First-principles data

* gas-phase reaction of Al(CH3CH(CH3)O)(CH3)2 with CH3OH to form Al(CH3O)(CH3)2 and CH3CH(CH3)OH: ωB97M-V//ωB97X-D3(BJ) (remark: this method missed its lab check on activation energies; the saddle lies below the separated products) singlet TS enthalpy relative to isolated reactants (T = 298 K) -64.0 kJ/mol
* bilayer of GaSe-type GaInTe2 (Te-In-Ga-Te from the bottom) on GaSe-type GaInTe2 (Te-Ga-In-Te from the bottom) in AbbA BaaB stacking, stacking sequence read from the bottom up, capital letters denote anions: r²SCAN+rVV10 (remark: not checked against measurements) van der Waals gap (distance between facing atomic planes) 3.463 Å, ω_shear (rigid layers) 11.1 cm⁻¹, ω_LBM (rigid layers) 20.8 cm⁻¹
* amorphous Ga-Zn oxide (Ga:Zn = 1:1), Ga atom (bonded to 4 O; 3.94 Å from the defect) at interstitial H (charge -1; as a hydroxyl; nearest metals Zn at 2.2 Å, Zn at 2.4 Å, Ga at 2.5 Å, Ga at 3.0 Å and Ga at 3.0 Å): LAK on r²SCAN geometries (remark: such values missed their lab check; a learned potential made the glass; metals trap two of the electrons; includes a lasting rearrangement of the glass) C_Q (e²qQ/h) of ⁷¹Ga 9.8 MHz
* 4H-silicon carbide, Al–B defect pair (AlSi–BC), ground-state structure at each charge state q: DD-r²SCAN (remark: not checked against measurements) Ω_rel for q = +4 with EF at the valence-band maximum 0.5 Å³, relaxation volume ΔV_rel of the +4 charge state, Fermi energy at the conduction band edge 2.5 Å³, gradient of formation energy against tensile biaxial strain, (001) plane, charge +4, p-type limit (EF at VBM) -147 meV/%, slope of defect formation energy vs. tensile strain, uniaxial stress along [100], charge +4, Fermi level at the valence band edge -58 meV/%
* amorphous InGaZnO_x (In/Ga/Zn molar ratio 3/1/2), Ga atom (bonded to 5 O; 3.23 Å from the defect) at an O vacancy with one H 3.6 Å away (charge -1; as H on metal; the missing O was bonded to 3 In and 1 Ga; the metals nearest to the vacant site are Zn at 1.5 Å, Ga at 1.6 Å, In at 2.5 Å, Zn at 2.8 Å and Zn at 3.5 Å): LAK on r²SCAN geometries (remark: such values missed their lab check; a learned potential made the glass; it may ionize in a larger cell; metals trap two of the electrons, and in HSE06 such forms are almost never as stable as charge +1) C_Q (e²qQ/h) of ⁷¹Ga 25.8 MHz
* 7-cation-layer α-Al2O3(0001) slab (corundum, R-3c) in vacuum, indexed on a 4.8 × 4.8 × 13.0 Å cell, 2×2 cell, bare, doped with 2 N for O and 1 O vacancy per 78 Å² cell, dopants in the middle layers: r²SCAN on r²SCAN+rVV10 geometries (remark: not checked against measurements) reaction energy for N doping by NH3 with H2O given off 4.774 eV per N, abs. change in face-to-face E_vac offset (doped vs. undoped) 0.01 eV
* the reaction Ir(acac)(CO)2* → Ir(acac)(CO)* + CO* on Ir(111) precovered with 7.4 O per nm², 1.61 nm² cell, acac: acetylacetonate: r²SCAN+rVV10//rev-vdW-DF2 (remark: the same calculation in rev-vdW-DF2 missed its lab check on clean surfaces' barriers) intrinsic activation energy of the surface step, from the adsorbed reactant 0.59 eV
* a parallel bilayer of CaI2 with its upper layer shifted 1/6 of the cell's long diagonal from AbC CaB stacking, sites lettered from the bottom, anions in capitals, AbC AbC is at 1/3: r²SCAN+rVV10 (remark: not checked against measurements) total energy referenced to the AbC AbC stacking order 47.22 meV per unit cell, van der Waals gap (distance between facing atomic planes) 3.941 Å
* OH-terminated amorphous HfO2 (6.7 OH nm⁻²), band of the bend of OH bonded to two Hf (the 3rd highest in wavenumber of 3 such; one mode per cell) at the reacting site before the step O-H* + SiMe3(NMe2) → O-SiMe3* + HNMe2, cell area 1.2 nm²: rev-vdW-DF2 (remark: not checked against measurements; one small patch, and a learned potential made the glass) IIR per cell (E ⊥ surface) 22 km/mol
* amorphous SrTiO3, reaction Ti-O + H2 → Ti-H + H-O of one molecule with one Ti-O bond, at one 1.8 Å bond picked as typical, with the attacked Ti bonded to 4 O, and the leaving O to 1 Ti and 4 Sr at angles of 83°, 86°, 106° and 120° to the bond: PBE0-D3(BJ) on r²SCAN+rVV10 geometries (remark: a learned potential made the glass; reducing the cations instead may be far more favourable; the attacked bond doesn't fully break) theoretical Eg (Γ point, TS) 5.17 eV, theoretical Γ–Γ gap of the periodic cell in the product configuration 5.11 eV
* O-deficient, Sc-doped monoclinic ZrO2 (P21/c), 12.5% of cation sites holding Sc and 3.12% of O sites empty for charge neutrality, epitaxial constraint: polar phase (001), biaxial strain 0%, orientation of lowest energy for this phase, 1 SQS, Zr28Sc4O62: HSE06 on r²SCAN+rVV10 geometries (remark: not checked against measurements) theoretical Eg (counting any defect levels) 5.04 eV
* Mo3Si (space group Pm-3n), Ag migration by the vacancy mechanism, on Mo's site, paired with a vacancy of Mo: RPBE on r²SCAN geometries (remark: not checked against measurements; an upper bound; activation energies built on it missed their lab check) energy barrier for migration parallel to [010] 3.16 eV, upper bound on the migration barrier for three-dimensional diffusion 3.46 eV, highest saddle-point energy for solute jumps, relative to the most stable solute–vacancy pair 1.75 eV
* single Cl atom adsorbed on clean MgO(100): transition-state theory on PBEsol with r²SCAN+rVV10's prefactor (remark: the same calculation in r2SCAN+rVV10 missed its lab check on barriers) rate constant k_hop(25 °C) per path, easiest direction 2.2e+08 s⁻¹, rate constant k_hop(100 °C) per path, easiest direction 1.3e+09 s⁻¹, rate constant k_hop(250 °C) per path, easiest direction 9.4e+09 s⁻¹, rate constant k_hop(400 °C) per path, easiest direction 2.9e+10 s⁻¹
* bare AlN(10-10), F atom (in F4Mo; bonded to Mo) of reacted MoF6 (split into F4Mo (on Al and N) and 2 × F (on Al)), coverage 1.08 per nm²: HSE06 ΔSCF on r²SCAN+rVV10 geometries (remark: not checked against measurements; other products may be lower; less sure, as electrons probably drifted into a level that the hole pulls down) F 1s core-electron binding energy shift (ΔCEBE) relative to F bound to Mo in an isolated MoF6 molecule -3.51 eV
* gas-phase reaction CH3CH2NH2 → C2H5 + NH2: ωB97M(2)//PBE0-D3(BJ) (remark: not checked against measurements) molar enthalpy of reaction at 298 K 361.4 kJ/mol
* pristine hexagonal La2O3(0001), band of the symmetric Si-C stretch of CH3 bonded to Si (one mode per cell) at the reacting site after the step SiMe3(NMe2) → SiMe3* + NMe2*, cell area 1.2 nm²: DFT (PBEsol) (remark: not checked against measurements; the product may have lower forms; rough, from few k-points) total in-plane IR intensity per cell (both components added) 0.0 km/mol
* palladium silicide (Pd2Si) (space group P-62m, hexagonal), Au dissolved, rich limits from the elemental reference phases or the onset of spontaneous vacancy formation, neglecting secondary compound phases: RPBE on r²SCAN geometries (remark: not checked against measurements; this route is in doubt) equilibrium Ea for interstitial diffusion from the ground-state site, Pd-rich 3.97 eV, equilibrium Ea for interstitial diffusion from the ground-state site, Si-rich 3.80 eV
* wurtzite gallium(III) nitride, Be–vacancy defect pair (BeGa–VGa), net magnetization 2 μB (q = -2), 1 μB (q = -3): r2SCAN meta-GGA (remark: the pair isn't bound at some charges; this method missed its lab check) E(-2/-3) - E_VBM 1.67 eV, E_CBM - E(-2/-3) 0.69 eV
* Mn on the Sc site at the coincidence interface between Al3Sc(111) and N-terminated TiN(111), solute occupying the most open Sc site, one per 0.87 nm², surface cells matched 1:4, rotated by 0°, TiN strained -3.4% and -3.4%: r2SCAN meta-GGA (remark: not checked against measurements; an idealized interface, with no sites tried inside the TiN) solute binding energy relative to a substitutional site in bulk Al3Sc, negative if bound -0.28 eV
* amorphous In-Ga-Zn oxide (In:Ga:Zn = 3:1:1), O atom (neighbours Ga at 1.94 Å (which has 4 O), Zn at 2.06 Å (4 O), In at 2.20 Å (5 O), In at 2.40 Å (5 O); 2.63 Å from the defect) at an O vacancy (charge +2; the missing O was bonded to 3 In; nearest metals In at 2.2 Å, In at 2.5 Å, In at 3.1 Å, Ga at 3.5 Å and In at 3.5 Å): HSE06 on r²SCAN geometries (remark: such values missed their lab check; a learned potential made the glass; the sign means little, as η is near 1) ¹⁷O QCC (C_Q) 3.71 MHz, electric field gradient asymmetry parameter 0.87
* Ni2Al3 (space group P-3m1, trigonal), Ni vacancy hopping, native-atom diffusion, not impurity diffusion: r2SCAN meta-GGA ΔV_rel (ground state) -1.9 Å³, defect relaxation volume in the saddle-point configuration 1.6 Å³
* V_O–2H complex near the a-Al2O3/β-Ga2O3(-201) interface, distance from interface 2 into the amorphous Al2O3: 0.7 Å: HSE06 hybrid DFT (remark: one site in one model; the passivant doesn't stay bonded at the defect; its depth differs with its charge) total spin magnetisation in charge state +3 1 μ_B, maximum on-site spin moment from Hirshfeld partitioning, on Ga, charge state +3 0.22 μ_B
* Si–Si bond scission in Si(SiH3)2F-SiH3 (Si cluster model) by aqueous F⁻ in the presence of NH4⁺, associative reaction path, 1 M etchant as a preformed complex, 3 added explicit waters: r²SCAN-D4/SMD//B3LYP-D4 (remark: this method missed its lab check; the change with temperature is unreliable; B3LYP-D4 and ωB97M-V disagree, so the saddle may be misplaced) log10 of the per-bond transition state theory rate in s⁻¹ at 80 °C with 1 M preformed etchant complex -0.6
* rhombohedral Bi2Te3 (space group R-3m), Mn on Bi's site, with the pure elements as reservoirs: r²SCAN+rVV10 with HSE06 band edges (remark: not checked against measurements) defect formation energy at mid-gap -0.32 eV, favored charge state for the Fermi level at the gap center -1 e
* gas-phase dissociative electron attachment e⁻ + BMe2Ph → BMe2 + Ph⁻: CCSD(T)//ωB97X-D3(BJ) (remark: not checked against measurements) thermodynamic threshold energy at 0 K 3.89 eV
* β-gallium(III) oxide (space group C2/m, monoclinic), Pb dopant on a Ga site (PbGa), charge 0, spin 1/2, on the Ga site with 6 O at a mean 2.00 Å, about Cs symmetry, nucleus: O with 3 Ga at 1.87 to 2.07 Å and 1 Pb at 2.28 Å, 2.28 Å from the atom with the most spin: PBEsol on HSE06 geometries (remark: this charge is never the stable one) ¹⁷O isotropic hyperfine coupling constant -48.8 MHz, ¹⁷O dipolar hyperfine coupling T (A∥ = a_iso + 2T) -12.8 MHz, ¹⁷O quadrupole coupling constant -2.51 MHz, spin-up minus spin-down electron count in the atom's Voronoi cell 0.083 electrons
* VN (space group P-6m2), dissolved Mn, rich limits set by the pure elements or spontaneous vacancies, ignoring other compounds: PBEsol on r²SCAN geometries (remark: the same calculation in r2SCAN missed its lab check; this route is in doubt) activation energy for N-vacancy-mediated diffusion at equilibrium under V-rich conditions, referenced to the most stable site 6.51 eV, activation energy for N-vacancy-mediated diffusion at equilibrium under N-rich conditions, referenced to the most stable site 14.78 eV
* zinc-blende GaP (space group F-43m), Ag on Ga's site, net spin 3 μB at charge +1 and 2 μB at charge 0: DD-r²SCAN + one-dimensional multiphonon theory with HSE06 coupling (remark: the spin is unsure; such values missed their lab check badly, and real capture can be far faster) hole capture cross section by direct multiphonon emission at 300 K for the defect in charge state 0 1.6e-14 cm²
* α-cristobalite SiO2(101) with 2.4 OSiMe3 and 2.4 OH per nm², reaction O-H* + AlMe3 → O-AlMe2* + CH4 (first ligand exchange), 1.63 nm² cell: r²SCAN+rVV10 (remark: not checked against measurements; includes a rearrangement after desorption) energy cost of releasing the product molecule from the surface into the gas phase -0.16 eV
* fluorine-terminated silicon (110) with one Si-F bond per top-layer atom, etch step (*Si)(*SiF)SiF2 + F2(g) → (*Si)SiF3 + *SiF2 (F2 breaking the Si-Si chain bond; once the site has reacted with 1 F2), 1.25 nm² surface cell: r²SCAN+rVV10 (remark: a ligand bridges two atoms, which the equation doesn't show; its k-points omit Γ, so the gap may be too wide; the molecule's second half may instead land elsewhere or escape) theoretical Eg of the thin slab with adsorbed products, surface states included 1.99 eV
* regular Ge-Ge bond site near the interface in model 2 of the GeO2/Ge(001) stack, 0.0 Å into the Ge from interface 1, total charge 0, reaction: Ge-Ge + H2 → Ge-H + H-Ge: RPBE (remark: one path at one site in one model; not checked against measurements) forward reaction barrier 1.98 eV, reverse energy barrier 1.43 eV, reaction energy 0.55 eV
* InGaZnO4 (R3m) with Sn on 25% of the Zn sites (3.1×10²¹ cm⁻³), crystal with Ga and Zn in separate layers, periodic array of neutral dopants, at the undoped r2SCAN lattice, site symmetry m, no spin-orbit coupling: r2SCAN meta-GGA (remark: not checked against measurements; the host is distorted throughout the cell; another form is close in energy, and other methods may prefer it) ΔE on doping of the lowest split VBM level -0.680 eV, SW of the lowest VBM sublevel 9 %, energy of the second-lowest VBM-derived level in the doped crystal relative to the undoped VBM -0.394 eV, Bloch spectral weight of the second level of the split VBM in order of increasing energy 29 %, shift of the third-lowest valence-band-edge sublevel upon doping -0.238 eV, spectral weight of the third-lowest component of the split valence band edge 24 %